Calculated properties

La6RuBi3Se2 in C2/m by r2SCAN+rVV10 => formation energy from the elements -1.38 eV atom⁻¹
orthorhombic Ni4AgBi5 in Cmcm, No. 63 by r2SCAN+rVV10 => bulk elastic modulus 97 GPa
hexagonal Hf3GeN2 in P6_3/mmc, No. 194 by r2SCAN+rVV10 => bulk elastic modulus 212 GPa
Ca3Pb2SnTe6 in C2/m, (130) surface by r2SCAN+rVV10 => surface energy 0.50 J m-2
CoSn-type RhPb(10-12) surface by r2SCAN+rVV10 => surface energy 1.33 J m-2
rhombohedral Ti14V8SiCH3Se42 in R3, No. 146 by r2SCAN+rVV10 => atomic volume 22.3 Å3/atom
Li4TeO5 in P-1, (010) surface by r²SCAN => surface energy 0.71 J m-2
monoclinic Cd2RuCl6(2 0 -1) surface in C2/m, No. 12 by r2SCAN+rVV10 => surface energy 0.27 J m-2
MgPdTe in F-43m by r2SCAN+rVV10 => atomic volume 21.2 Å3/atom
orthorhombic Sr2VSbO6 in Pna2_1, No. 33 by HSE06 => formation energy from the elements -2.56 eV atom⁻¹
triclinic Li11Ti5O16 in P-1, No. 2 by r²SCAN (remark: the magnetic order is undecided) => largest atomic magnetic moment 0.38 μB, saturation magnetization 0.04 T, ferromagnetic stabilization energy relative to the lowest competing magnetic order 0.0 meV per magnetic atom
cubic Nd2Ge2O7 in Fd-3m, No. 227 by r2SCAN+rVV10 => volumetric mass density 6.95 g/cc, decomposition energy (negative if stable) 54 meV per atom; vs experiment: Nd2Ge2O7 (phase not stated): density = 6.16 g/cm³
orthorhombic Ni2MoO6 in Pbcn, No. 60 by r2SCAN+U => largest atomic magnetic moment 1.66 μB, saturation magnetization 0.00 T, ferromagnetic stabilization energy relative to the lowest competing magnetic order -1 meV per magnetic atom
rhombohedral LaMgSiPS6 in R3, No. 146 by DD-RSH-CAM with spin-orbit coupling => theoretical difference between the lowest direct and fundamental band gaps (E_dir − E_g) in DD-RSH-CAM 0.02 eV
orthorhombic ErOF in Pnma, No. 62 by r²SCAN => bulk elastic modulus 152 GPa
monoclinic Cs2TiTeS2 in C2/m, No. 12 by r²SCAN => formation energy from the elements -1.47 eV atom⁻¹
monoclinic CdSnO2(OH)2 in Cm, No. 8 by r²SCAN => magnetic moment 0.00 μ_B/atom
monoclinic NiPtP4 in P2_1/c, No. 14 by r2SCAN+rVV10 => bulk elastic modulus 173 GPa
monoclinic HfSi3S8 in P2_1, No. 4 by r2SCAN+rVV10 => volumetric mass density 3.10 g/cc, decomposition energy (negative if stable) 22 meV per atom, cohesion energy 4.81 eV atom⁻¹
LaPaAl8C8 in P-1 by r²SCAN => bulk elastic modulus 168 GPa
tetragonal YPd4AgHg(1 1 2) surface in I-4m2, No. 119 by r²SCAN => surface energy 1.05 J m-2
tetragonal YPaO4(1 1 2) surface in I4_1/amd, No. 141 by r²SCAN => H2O adsorption energy -0.73 eV
GeSi in R-3m, (02-21) surface by r²SCAN => surface energy 1.35 J m-2
tetragonal Sr2CoGeO6(0 0 1) surface in P4/mmm, No. 123 by r²SCAN => surface energy 0.92 J m-2